Calculated properties

r2SCAN run on Fe5GaIn2 (P4/mmm) finished: density of states within about 0.4 eV of the Fermi level = 0.614 states/eV per atom, spin polarisation near the Fermi level = -56.04 %, largest spin moment on one atom = 2.972 μB
HSE06 run on Zn₂LaBiO₆ (R3̄), under +3.6% shear between [112̄0] and [11̄00] (remark: doubtful) finished: hole mass (harmonic mean over directions) = 1.517 m_e
PBEsol run on KMg₂BO₃F₂ (R32) finished: volume = 16.5 Å³ per atom
r2SCAN run on Ag2CaSiS4 (Pmn21) finished: volume = 23.2 Å³ per atom